LiNaRb2Se2 (space group P-4m2, #115) (cell parameters taken from Cs2NaLiSe2) was studied in GW (G0W0@r2SCAN), where its computed Eg (direct) equals 3.816 eV.

Br6K2LaRb (space group R3, #146) (biaxially strained by +1% in the (0001) plane) was studied in N12, where its average volume per atom equals 42.6 Å^3/atom.

Mo2ReSSe5 (space group Cm) (-2.4% biaxial strain in the (001) plane, other dimensions held) was studied in r2SCAN+D3(BJ), where its wavenumber of the lowest-lying optical phonon at the Brillouin zone centre (negative if imaginary) equals 68.46 cm^-1.

CaO2 (space group Pna2_1, #33) (-3% equibiaxial strain in (001), other strain components zero) was studied in r2SCAN+D3(BJ)-ATM, where its energy relative to the unstrained structure equals 17.08 meV/atom and its avg. in-plane stress (+ = tension) equals -7.822 GPa.

Ra2SrWO6 (space group C2/m) was studied in TASK (remark: doubtful), where its electron effective mass m* equals 0.87 m₀.

Within PET-OMAD-S (machine-learned potential), AlInN5Sc3 (space group R3m, #160) is found to have a stiffness matrix element C44 of 101.9 GPa, a Poisson's ratio νH in the Hill approximation of 0.248, an aggregate compressional wave velocity VP of 8.260 km s⁻¹, a vt (polycrystal) of 4.781 km s⁻¹ and a θD from elastic constants of 713.4 K.

Within r²SCAN, B19 NbPt (under uniaxial strain of +0.8% in the [001] direction) is found to have a wavenumber of the lowest-lying optical phonon at the Brillouin zone centre (negative if imaginary) of 85.17 cm^-1.

Within HSE, SScSeY (space group Cm, #8) is found to have an average volume per atom of 20.7 Å^3/atom.

Within GGA-PBEsol, Cs2SrGe2Se2S2 (space group C2/m) is found to have an E_form of -1.06 eV per atom.

Within WC, AuAgBr6 (space group R-3) (remark: doubtful: it relaxed to a cell whose proportions differ from the given one's by over 8%; without LO-TO splitting) is found to have a maximum zone-center phonon frequency (no LO-TO splitting) of 198 cm^-1.

CaGa3Mg (space group I-4m2, #119) (cell parameters taken from CaZnGa3) was studied in GGA-PBEsol, where its DOS within ~0.2 eV of EF equals 0.233 states/eV per atom.

Within PET-MAD-S 1.6 (machine-learned potential), AgBrHI (space group Pm, #6) is found to have an average volume per atom of 29.1 Å^3/atom.